Simulation summary

1. hexagonal Al3AgSc2 [P-6m2, No. 187]: r2SCAN meta-GGA states at the Fermi level 0.59 per eV per atom
2. tetragonal Al5Ir4Nb [P4/mmm, No. 123]: r2SCAN meta-GGA states at the Fermi level 0.20 per eV per atom